{"compound": "Si(100)-(2×1) surface with every surface dimer terminated by one Cl per atom", "system": "etch step (*Ge)SiCl3 → *GeCl + SiCl2(g) (SiCl2 leaving; once the site has reacted with 2 Cl2; Ge in place of two of the site's Si neighbours), 1.18 nm² cell", "method": "transition-state theory on ωB97M-V//r²SCAN+rVV10", "remark": "r2SCAN+rVV10 missed its lab check on barriers; includes the strain of a crowded layer", "log10(k [s⁻¹]) of the activated step at 25 °C": -10.4, "log10(k [s⁻¹]) of the activated step at 250 °C": -0.3, "log10(k [s⁻¹]) of the activated step at 600 °C": 5.1}